Simulation summary

## Sr(C5Me5)2 adsorbed on α-cristobalite SiO2(101) with 4.9 single silanols per nm², adsorbed as the whole molecule, 0.61 per square nanometre
r²SCAN+rVV10 results
remark: at best metastable, as a reacted form is lower in r2SCAN+rVV10
shortest Sr-O bond length between adsorbate and surface: 2.79 angstrom
largest change in d(Sr–C) from the free to the adsorbed molecule: 0.308 angstrom
largest change in carbon-carbon bond length on adsorption: -0.012 angstrom